| Formula | Space group | System | Functional | Remark | Result |
|---|---|---|---|---|---|
| Mg2TiGeO6 | #146 | - | rigid-ion Morse (force field) | without LO-TO splitting | highest phonon wavenumber at q = 0 (without LO–TO splitting) 818 1/cm |
| cadmium tin oxide CdSnO2 | #129 | under 3 GPa pressure | GLLB-SC | - | theoretical band gap 1.62 eV |
| α-Ti | - | (0001) plane strained biaxially by -1.6% | vdW-DF-C09 | without LO-TO splitting | highest phonon wavenumber at q = 0 (without LO–TO splitting) 201 1/cm |
| Ba6GeN2Te | P-6m2 | - | MACE-MPA-0 (machine-learned potential) | - | mean atomic volume 33.0 A^3/atom |